[PW91] In6P3Sb2As(010) slab (Cm), 13.0 Å thick film: ionization potential (IP) = 4.7 eV
[PBEsol] ScAg2Al (Fm-3m): density of states within about 0.4 eV of the Fermi energy = 0.377 states/eV per atom
[PBE] TaW2 (Fmmm): unit-cell edge length a = 3.216 Å, b lattice parameter = 4.574 Å, cell length c = 13.63 Å, theoretical density = 18.18 g/cm^3, average nearest-neighbor distance = 2.750 Å, minimum distance between any two atoms = 2.728 Å
[PBEsol] GeSi2N4 (Cc), neutral missing germanium atom (v_Ge), 28-site supercell: mean outward relaxation of the nearest neighbours around the defect = 0.001 Å, displacement d_max of the most displaced host atom = 0.108 Å